Calculations on Ag4AuBa5 [P4/mmm, No. 123] with HISS yield a calculated Eg of 0.00 eV. With r2SCAN, we obtain for AlIr2SrTa(100) [I-4m2, No. 119] (6.3 Å slab) an E_surf of 1.59 J/m2. With r2SCAN+SOC, we obtain for Y substituting for Sr in Ba5Sr4Ca4 [P-1] (1 in 8) (remark: doubtful: it includes the strain energy of another functional's geometry) a substitutional energy of 0.76 eV. Calculations on the (110) surface of NiCuAl2 [Fm-3m] (10.3 Å film) with HSE06 yield an average DOS within approximately ±0.2 eV of the Fermi level of 0.295 states/eV per atom. Calculations on Sc5SiTe4(100) [I4/m, No. 87] (9.1 Å slab) with HSE12s yield a workfunction of 3.15 eV. With OFR2, we obtain for the neutral point defect V_Pd in HfIn3Pd4 [I4/mmm, No. 139] (32-atom cell, μi = μi(pure element)) (remark: doubtful: it includes the strain energy of another functional's geometry) a ΔEf of 1.30 eV. With r2SCAN, we obtain for the neutral point defect V_S in InN2STi4 [P-6m2, No. 187] (32-atom cell, μi = μi(pure element)) a ΔEf of 3.53 eV. With r2SCAN, we obtain for GeHfNi [Pnma, No. 62] an average DOS within approximately ±0.4 eV of the Fermi level of 0.349 states/eV per atom. Calculations on NiPdSn(10-10) [P-62m, No. 189] (6.1 Å slab) with r2SCAN yield an E_surf of 1.45 J/m2. With MACE-MPA-0 (machine-learned potential), we obtain for O10SeSn2Te [C2, No. 5] a formation energy per atom of -1.14 eV per atom. Calculations on InLaZn2(001) [Pmma, No. 51] (7.7 Å slab) with r2SCAN+SOC yield a calculated Eg of 0.00 eV. With BEEF-vdW, we obtain for tricopper silicide(0001) [P63/mmc, No. 194] (4.1 Å slab) (remark: doubtful) an average DOS within approximately ±0.2 eV of the Fermi level of 0.413 states/eV per atom. Calculations on Pd4Pt2Sc7TaZn2 [R3m, No. 160] (large pair separation) with r2SCAN yield a unit-cell edge length a of 9.271 angstrom, a c lattice constant of 23.06 angstrom and a shortest Ta···Ta pair distance d_min of 5.634 angstrom. Calculations on a film, in (10-10) orientation, of CuPt2Si2Sr (ca. 11 Å thick, in the ordered crystal's own setting, outermost Pt sites occupied by Co) with PBEsol yield a calculated Eg of 0.00 eV. With r2SCAN+D3(BJ), we obtain for a sheet of TaWS2Se2 [Cm] (3 layers) an average nearest-neighbor distance of 2.462 angstrom, a vertical height h between the lowest and highest atoms of 15.75 angstrom and a mean layer spacing of 6.257 angstrom. Calculations on CuNiS3Sb [P212121, No. 19] with PBEsol yield a formation energy per atom of -0.37 eV per atom.